TASK predicts that SrAl₂C₂ (#164) ((0001) in-plane biaxial strain of -0.5%) has a calculated bandgap of 1.1 eV.